Computed values

Crystal & Symmetry & Functional & net magnetic moment μ [μB per atom] \\
\hline
Rb2U2SnTe6 & C2/m & r²SCAN+rVV10 & 0.00 \\
trigonal Ba6 Cl2 O12 Pt1 Ru2 & #164 & r²SCAN & 0.00 \\
rhombohedral Fe3 Ga1 Sc2 & #166 & r²SCAN & 0.00 \\
orthorhombic Fe6 Mn6 Sc1 & #71 & r²SCAN & 0.00 \\
triclinic Co2 Rh1 Se4 & #2 & r²SCAN & 0.00 \\
tetragonal Ag2 F6 Ru1 & #136 & r²SCAN & 0.22 \\
monoclinic Ac1 Li2 Pu1 Se4 & #10 & r²SCAN+rVV10 & 0.00 \\
cubic F12 Mn3 Sr1 Tl4 & #229 & r²SCAN+U & 0.00 \\
NpSeBr & Pmmn & r²SCAN+rVV10 & 0.00 \\
monoclinic Ca5 Fe1 O6 & #12 & r²SCAN+U & 0.00 \\
monoclinic Cr2 N6 Sr5 & #15 & r²SCAN & 0.00 \\
monoclinic Al2 H6 Li1 Mn3 O12 & #12 & r²SCAN+U+rVV10 & 0.00 \\
MnRuIr2 & I4/mmm & r²SCAN & 0.00 \\
tetragonal Fe1 Ir1 Mn6 & #123 & r²SCAN & 1.11 \\
monoclinic Gd2 Ir1 Li1 O6 & #14 & r²SCAN & 1.20 \\
BiW2O2Cl8 & P-1 & r²SCAN+U+rVV10 & 0.00 \\
La8Cu7O19 & C2/c & r²SCAN & 0.00 \\
monoclinic Fe1 O8 Tc2 & #12 & r²SCAN+rVV10 & 0.36 \\
PbPuF6 & R-3m & r²SCAN+U & 0.50 \\
orthorhombic Ag1 Ti5 Zn6 & #71 & r²SCAN & 0.00 \\
triclinic F6 Hg3 Mo1 Se2 & #2 & r²SCAN+U & 0.17 \\
cubic Ir1 Mo1 Ta1 V1 & #216 & r²SCAN & 0.18 \\
K3Tl4I8 & C2/m & r²SCAN+rVV10 & 0.00 \\
monoclinic O6 Os1 Ta1 Tl1 & #8 & r²SCAN & 0.00 \\
orthorhombic Ni2 Pt1 S4 & #74 & r²SCAN & 0.00 \\
tetragonal Fe4 Ir3 Ru1 & #139 & r²SCAN & 0.00 \\
FeGeOSe & Pca21 & r²SCAN & 0.00 \\
WCrB2 & Amm2 & r²SCAN & 0.00 \\
monoclinic K2 La1 Pu1 Se4 & #10 & r²SCAN+rVV10 & 0.62 \\
tetragonal Ga2 Ni1 Ti3 & #123 & r²SCAN & 0.00 \\
Eu2Ta2O7Cl2 & C2/m & r²SCAN & 0.92 \\
CeAmZr2O7 & Imma & r²SCAN+U & 0.64 \\